DFT results

| crystal | case | theory | remark | shortest bond length Zn-O [Å] | longest bond length Zn-O [Å] | bond length Zn-C (to the adsorbate) [Å] |
|---|---|---|---|---|---|---|
| bare amorphous InGaZnO4 substrate | surface Zn atom (bonded to 3 O, and to C of the adsorbate; 1.6 Å below the adsorbate-free surface's top heavy atom) beside intact adsorbed InEt3, coverage 0.86 per nm² | r²SCAN+rVV10 | one small patch, and a learned potential made the glass; at best metastable, as a reacted form is lower | 1.90 | 2.04 | 2.28 |